Task: estimate the r2SCAN result for NbRuGa (P6₃/mmc).
Answer: main component Vzz of the EFG tensor at Nb 1.66 ×10²¹ V/m², asymmetry parameter η of the Nb EFG tensor 0.00, absolute value of the nuclear quadrupole coupling constant of niobium 12.9 MHz, Nb NQR frequency ν_NQR (highest line) 2.15 MHz, main component Vzz of the EFG tensor at Ru 3.66 ×10²¹ V/m² and asymmetry parameter η of the Ru EFG tensor 0.00

Task: estimate the r2SCAN result for Ca₂HfH₈ (Imm2).
Answer: 5d-projected electron count per Hf site in the occupied bands 3.1, centre of gravity of the occupied Hf 5d states with respect to the top of the valence band -2.00 eV, 1s-projected electron count per H site in the occupied bands 1.4 and centre of gravity of the occupied H 1s states with respect to the top of the valence band -2.56 eV

Q: What does r2SCAN give for Ba₂CaPt₄Zn₃ (P4̄m2)?
A: The rigidity modulus is 15.6 GPa, the E-modulus is 43.6 GPa, the Poisson's ratio σ is 0.40, the ρ is 9.71 g/cm^3, the B is 67.1 GPa and the elastic anisotropy index Aᵁ is 1.7.

Q: What does r2SCAN give for SrPd₄Pt₂ (I4/mmm)?
A: The resistivity × MFP, worst axis is 10.7 ×10⁻¹⁶ Ω m².